DFT results

Calculations on O$_{12}$TiV$_{7}$ [P1] with r2SCAN+U and HSE06 (remark: signs depend on the cell's orientation) yield an e21 coefficient of -0.53 C/m², an e22 coefficient of -0.64 C/m², an e23 coefficient of -0.05 C/m², an e24 coefficient of -0.05 C/m², an e25 coefficient of 1.06 C/m² and an e26 coefficient of 0.59 C/m². Calculations on Ag$_{2}$O$_{3}$Si [P2$_{1}$2$_{1}$2$_{1}$] with r2SCAN meta-GGA (remark: signs depend on the cell's orientation) yield an e14 coefficient of 0.06 C/m², an e25 coefficient of -0.06 C/m² and an e36 coefficient of 0.40 C/m².